Simulation summary

- bare cubic TaN(100), distorted, surface Ta atom (bonded to 5 N, and to Si of the adsorbate; 0.6 Å below the adsorbate-free surface's top heavy atom) beside reacted SiMe3(NHSiMe3) (split into C3H10NSi (on Ta) and C3H9Si (on Ta)), coverage 0.65 per nm²: r2SCAN+rVV10 (remark: the thin slab distorts; the surface is metastable, as it has a lower form; other products may be lower) shortest bond length Ta-N 2.18 Å, longest bond length Ta-N 2.30 Å, bond length Ta-Si (to the adsorbate) 2.67 Å